First-principles data

reaction CrOBr(g) + e⁻ → CrO⁺(g) + Br(g) + 2e⁻
functional: r2SCAN-D4//ωB97X-D3(BJ)
remark: not checked against measurements
thermodynamic threshold energy at 0 K: 12.22 eV

the gas-phase ion-pair formation e⁻ + ScCl3(SMe2) → ScCl2(SMe2)⁺ + Cl⁻ + e⁻
functional: r2SCAN-D4//ωB97X-D3(BJ)
remark: not checked against measurements
thermodynamic threshold energy at 0 K: 7.73 eV

gas-phase dissociative electron attachment e⁻ + AlMe2(vinyl) → AlMe2⁻ + C2H3
functional: r2SCAN-D4//ωB97X-D3(BJ)
remark: not checked against measurements
thermodynamic threshold energy at 0 K: 2.90 eV

electron-induced dipolar dissociation of gaseous TiCl(NH$_2$)$_3$ into Cl⁻ and Ti(NH$_2$)$_3$⁺
functional: r2SCAN-D4//ωB97X-D3(BJ)
remark: not checked against measurements
thermodynamic threshold energy at 0 K: 7.34 eV

gas-phase dissociative electron attachment e⁻ + P(vinyl)3 → P(vinyl)2⁻ + C2H3
functional: B2GP-PLYP-D3(BJ)//ωB97X-D3(BJ)
remark: not checked against measurements
thermodynamic threshold energy at 0 K: 1.80 eV

reaction MoO$_2$Cl(g) + e⁻ → MoOCl⁺(g) + O(g) + 2e⁻
functional: B2GP-PLYP-D3(BJ)//ωB97X-D3(BJ)
remark: not checked against measurements
thermodynamic threshold energy at 0 K: 14.70 eV

gas-phase electron-impact dissociative ionization NO$_2$ + e⁻ → O⁺ + NO + 2e⁻
functional: PBE0-D3(BJ)//ωB97X-D3(BJ)
remark: not checked against measurements
thermodynamic threshold energy at 0 K: 17.20 eV

the gas-phase ion-pair formation e⁻ + CBrI2 → CBrI⁺ + I⁻ + e⁻
functional: B2GP-PLYP-D3(BJ)//ωB97X-D3(BJ)
remark: not checked against measurements
thermodynamic threshold energy at 0 K: 7.30 eV

gas-phase dissociative ionization e⁻ + SnH2(NCMe) → SnH2⁺ (as loosely held pieces) + MeCN + 2 e⁻, NCMe: acetonitrile
functional: CCSD(T)//ωB97X-D3(BJ)
remark: not checked against measurements
thermodynamic threshold energy at 0 K: 8.32 eV

the gas-phase dissociative ionization e⁻ + OSiMe3 → Si(O)Me2 + CH3⁺ + 2 e⁻, parent molecule: trimethylsiloxyl radical
functional: ωB97M-V//ωB97X-D3(BJ)
remark: not checked against measurements
thermodynamic threshold energy at 0 K: 10.85 eV

gas-phase dissociative electron attachment e⁻ + MnCp(OH) → Mn(OH) + Cp⁻
functional: ωB97M-V//ωB97X-D3(BJ)
remark: not checked against measurements
thermodynamic threshold energy at 0 K: 1.56 eV

gas-phase electron-impact dissociative ionization C$_2$H$_3$Cl + e⁻ → H⁺ + CH$_2$CCl + 2e⁻, parent molecule: chloroethylene
functional: B2GP-PLYP-D3(BJ)//ωB97X-D3(BJ)
remark: this method's mean absolute error is over its lab check's limit
thermodynamic threshold energy at 0 K: 18.14 eV

the gas-phase dissociative ionization e⁻ + GaMe3(NHMe2) → GaMe2(NHMe2)⁺ + CH3 + 2 e⁻
functional: B2GP-PLYP-D3(BJ)//ωB97X-D3(BJ)
remark: not checked against measurements
thermodynamic threshold energy at 0 K: 8.00 eV

SiCl$_3$⁻ + CF$_3$⁺ ion-pair channel of gas-phase Si(CF$_3$)Cl$_3$ under electron impact
functional: CCSD(T)//ωB97X-D3(BJ)
remark: not checked against measurements
thermodynamic threshold energy at 0 K: 9.79 eV

the gas-phase ion-pair formation e⁻ + SiOCl(OH) → SiOCl⁺ + OH⁻ + e⁻
functional: ωB97M-V//ωB97X-D3(BJ)
remark: not checked against measurements
thermodynamic threshold energy at 0 K: 12.81 eV

gas-phase ion-pair formation e⁻ + Ni(CO)3(CNMe) → Ni(CO)2(CNMe)⁻ + CO⁺ + e⁻, CNMe: methyl isocyanide
functional: PBE0-D3(BJ)//ωB97X-D3(BJ)
remark: not checked against measurements
thermodynamic threshold energy at 0 K: 14.41 eV